Computed values

DD-PBE0 on HSE06 geometries gives Ba incorporated on the Hf sublattice adjacent to Ti incorporated on the Hf sublattice in monoclinic HfO2 (space group No. 14) (charge -3, spin 1/2, about C1 symmetry, nucleus: Ti with 6 O at 1.83 to 2.24 Å, part of the defect and with the most spin) (remark: transition-metal guests' couplings missed their lab check; much of the isotropic part may be the PAW potential's error; the orbital term is left out, and may be large) an isotropic ⁴⁷Ti hyperfine coupling a of 48.2 MHz. HSE06-D3(BJ) on r2SCAN+rVV10 geometries gives an antiparallel bilayer of Bi2SeTe2 in AbCaB CbAcB stacking (site order: bottom to top, uppercase = anion) (remark: not checked against measurements) an electrostatic potential step (vacuum above minus below) of 36.5 mV. r2SCAN ΔSCF on r2SCAN+rVV10 geometries predicts that an In atom (in C2H6InO; bonded to O and C, and to 2 O of the surface) of the adsorbed product of the step O-InEt2* + H2O → O-InEt(OH)* + C2H6 (earlier: InEt3 binds at O-H and loses Et as C2H6) on hydroxylated wurtzite ZnO(0001) with a bridging OH density of 5.6 × 10¹⁴ cm⁻² (adsorbed at a surface density of 0.92 × 10¹⁴ per cm²) (remark: its lab check passed, but had no case like this; the slab has an unscreened polarization field; the slab's own field lowers the top's lines by roughly 0.2 eV against the substrate's; its calibration, in a metal, may not carry over; the product may have lower forms) has a core-level In 3d5/2 binding energy (from the vacuum level of the adsorbate-free surface, calibrated to one measured line) of 447.75 eV. harmonic transition-state theory on RPBE//rev-vdW-DF2 predicts that Rh(acac)(CO)2_ad → Rh(CH3C(O)CHC(CH2)O)(CO)2_ad + H_ad on rhodium (111) bearing 15.9 preadsorbed Zn per nm² (1.57 nm² cell, acac: acetylacetonate) (remark: may be too fast, as any rise to the separated fragments isn't counted) has a log10 of the reaction probability per collision from the gas (300 °C) of -26.7. rev-vdW-DF2 gives the band of the antisymmetric Al-O stretch of O bonded to two Al and Hf (mixed with the skeletal bend at Hf bonded to Cl and three O; 3 modes per cell) at the reacting site after the step O-H* + (O)2HfCl2* → (O)3HfCl* + HCl (earlier: HfCl4 binds at O-H and loses Cl as HCl, then the grafted group loses Cl as HCl to another O-H) on hydroxylated α-Al2O3(0001) with a bridging OH density of 15.3 nm⁻² (in-plane cell area of 1.4 nm²) (remark: such values missed their lab check in r2SCAN+rVV10; the product may have lower forms; less sure, as it couples to atoms that were held) a harmonic wavenumber (intensity-weighted mean) of 623 cm-1. r²SCAN predicts that the recoil ejection of SiH from the surface of initially bare Si(111), with adatoms and rest atoms (2×2), then modified (added H: 2.6 per nm²) (SiH group with 3 Si–Si bonds to the solid and its Si at 2.86 Å below the outermost atom, launched as a whole along the outward normal, 1.54 nm² surface cell, T = 0 K) (remark: Bader's method divides the host's own bonds unreliably) has a Bader charge of the kicked Si (before the kick) of 0.62 e and a mean Bader charge of the Si bonded to it (before the kick) of 0.05 e. PBEsol on rescaled r2SCAN geometries predicts that H at a vacancy trap on the Si sublattice of tetragonal MoSi2 (space group No. 139) (hydrogen with 1 Mo and 4 Si in its coordination shell) (remark: not checked against measurements) has a binding energy of interstitial H to the vacancy (positive if they attract, without zero-point energy) of 1.50 eV and a binding energy of interstitial H to the vacancy (positive if they attract, with zero-point energy from r2SCAN) of 1.57 eV. optB88-vdW//rev-vdW-DF2 gives the reaction Al(dmap)Cl* → AlCl* + dmap* on Al-terminated Ni2Al3(10-11) (dmap: 1-dimethylamino-2-propoxide) (remark: this method puts whole depositions too far uphill) a reaction energy (each species adsorbed separately) of 0.02 eV. HSE gives H at an interstitial site in amorphous In-Sn oxide (In:Sn = 5:1 at. ratio) (electron chemical potential at the CBM, ½H2 as the reservoir) (remark: a learned potential made the glass; not checked against measurements) a standard deviation over sites of the formation energy (charge +1) of 0.22 eV and a standard deviation over sites of the formation energy (charge -1, counting only the hydride at -1) of 0.42 eV. HISS gives a Si-on-C antisite defect adjacent to a F interstitial defect in 4H-SiC (at the h site of C, total magnetic moment 1 μ_B for q = 0 and 0 μ_B for q = -1) (remark: one charge is never the lowest (negative U); such barriers missed their lab check, and real ones can be far lower) a classical capture barrier from the configuration-coordinate curves (electron capture at charge 0) of 1.41 eV, a Marcus capture barrier (electron capture at charge 0) of 0.82 eV and a Marcus capture barrier (hole capture at charge -1) of 0.17 eV. optB88-vdW//rev-vdW-DF2 gives the reaction C2H2* → 2 CH* on Al/Co-terminated CoAl(110) precovered with 4.4 AlCl per nm² (0.91 nm² cell) (remark: not checked against measurements) a reaction energy (each species adsorbed separately) of 0.45 eV. r2SCAN + T-matrix and Boltzmann transport predicts that Nb on a lattice site in Ge (q = +1, Nb relaxed into a vacancy–Nb_i-like complex, phonon–electron scattering omitted, n_def = 1 × 10^20 cm^-3) (remark: this method missed its lab check on dopants that give free carriers; rough, as its electronic state depends on the k-points) has a mean phonon-defect scattering rate from the force-constant change alone (0.5 THz) of 0.077 ns⁻¹, a mean phonon-defect scattering rate from the force-constant change alone (1 THz) of 1.4 ns⁻¹, a mean phonon-defect scattering rate from the force-constant change alone (1.5 THz) of 20 ns⁻¹, a mean phonon-defect scattering rate from the force-constant change alone (2 THz) of 73 ns⁻¹, a mean phonon-defect scattering rate from the force-constant change alone (3 THz) of 140 ns⁻¹ and a mean phonon-defect scattering rate from the force-constant change alone (4 THz) of 190 ns⁻¹. PBE0-D3(BJ)/SMD//B3LYP-D4 gives H2O2-mediated Sc–O bond scission in the Sc2O3 model cluster ScCl2(H2O)-OSc(OH)2(H2O) in water without cleavage of the etchant's O–O bond (microsolvated by 3 additional H2O, etchant at 1 M, associative route (new group binds the metal first), not the lowest identified) (remark: this method missed its lab check; the metal has fewer neighbors than in many solids, so may react far more easily than its film; the metal may hold too few waters; ωB97M-V's barriers on metals are below measured ones; forms with a further bridge, which can be much lower, were left out) a Gibbs energy barrier at 25 °C (largest rise from the reactants or any minimum reached first) of 44.6 kJ/mol. PBEsol on HSE06 geometries gives P incorporated on the Si sublattice adjacent to a missing Si atom in tetragonal ZrSiO4 (space group No. 141) (spin-1/2 center with charge 0, near-Cs symmetry) a net spin on all the O atoms of 1.02 electrons, a net spin on all the P atoms of 0.00 electrons, a net spin on all the Si atoms of 0.00 electrons and a net spin on all the Zr atoms of -0.02 electrons. harmonic transition-state theory on rev-vdW-DF2 predicts that the reaction Ir(cod)(Cp)* → Ir(cyclo[CCH2CH2CHCHCH2CH2CH])(Cp)* + H* on Ir(211) precovered with 7.7 O per nm² (1.82 nm² cell, cod: 1,5-cyclooctadiene) (remark: this method missed its lab check on clean surfaces' barriers; the barrier may be too high, as the path starts above the reactants' lowest state; the barrier may be too low, as DFT didn't follow the whole path; any barrier to entering the layer is left out; DFT didn't follow the whole path; may be too fast, as any rise to the separated fragments isn't counted) has a log10 of the reaction probability per collision from the gas (300 °C, if the layer doesn't block it) of -1.0. r²SCAN predicts that an O atom (bonded to 2 In and 2 Zn; 3.57 Å from the defect) at interstitial H (charge +1; as a hydroxyl; nearest metals Zn at 2.3 Å, Zn at 2.4 Å, Zn at 2.8 Å, Zn at 2.8 Å and Zn at 2.8 Å) in amorphous In-Zn-O with In:Zn = 1:5 (remark: not checked against measurements; a learned potential made the glass; without the cell's charged background, about 0.2 eV higher per unit of positive charge; with the core hole its sign may differ) has an initial-state O 1s binding-energy shift (relative to its element's mean in the defect-free film) of -0.18 eV and an initial-state O 1s binding-energy shift (relative to the same atom without the defect) of 0.18 eV.